Computed values

Calculations on the reaction Ru(C6H6)* → Ru* + C6H6* on Ru(10-15) with optB88-vdW//rev-vdW-DF2 (remark: this method puts whole depositions too far uphill) yield a reaction energy E_rxn, non-interacting separate adsorbates of 0.22 eV.